Simulation summary

compound; symmetry; theory; formation energy from the elements [eV/atom]
WOF3; No. 19; r2SCAN+U; -2.60
KNpSnCl6; No. 163; r2SCAN+rVV10; -1.98
Rb2HgF6; No. 225; DFT-r2SCAN; -1.99
Sc2Au; No. 62; DFT-r2SCAN; -0.71
La3Co2Ni4; C2/m; DFT-r2SCAN; -0.13
Ca2Cu3AuAl4; P-4m2; DFT-r2SCAN; -0.37
K3PbIn3I8; No. 166; r2SCAN+rVV10; -0.99
MnIr2Te6; C2/m; DFT-r2SCAN; -0.32
Cs2NbSCl5; I4mm; r2SCAN+rVV10; -1.94
Cs2LiTlBi2; Ibam; r2SCAN+rVV10; -0.48
IrGe2; I4/mcm; DFT-r2SCAN; -0.12
MnThTe3; No. 63; r2SCAN+rVV10; -1.10
BaMnRhO6; No. 149; DFT-r2SCAN; -1.70
K3CuNi2F9; No. 12; r2SCAN+U; -2.58
K2Ti(OH)6; R-3; r2SCAN+rVV10; -1.70
Y6InGa2; Immm; DFT-r2SCAN; -0.54
K2CaZn2O4; No. 12; DFT-r2SCAN; -1.87
Bi2NiTeO8; Cmmm; r2SCAN+U; -1.12
CsNaHfBr6; No. 163; r2SCAN+rVV10; -1.74
CoTeO3; Pnma; r2SCAN+U; -1.21
C15H12MoN2O6; No. 2; r2SCAN+rVV10; -0.35
Cs8Au4HBr3; R-3m; r2SCAN+rVV10; -0.89
Tl2HfI2Cl4; No. 12; r2SCAN+rVV10; -1.53
BaZnCl4; No. 52; r2SCAN+rVV10; -2.23
Cu4HfSe4; No. 121; DFT-r2SCAN; -0.58
TaNiPt14; No. 123; DFT-r2SCAN; -0.24
NaLaGa4S8; Fddd; DFT-r2SCAN; -1.25
Y4RhIn; F-43m; DFT-r2SCAN; -0.61
GdSc2Se4; No. 10; r2SCAN+rVV10; -2.03
Pd2AuIn; No. 123; DFT-r2SCAN; -0.48
Ca2InGaF8; No. 10; DFT-r2SCAN; -3.30
LiLa2Al3; No. 166; DFT-r2SCAN; -0.42